crystal & functional & remark & E$_{seg}$ relative to the most stable bulk Rh site (negative = bound) [eV] \\
\hline
Cl diffusion along the Σ5 (210)[001] symmetric tilt grain boundary in fcc Rh & r2SCAN & this method missed its lab check & -1.55 \\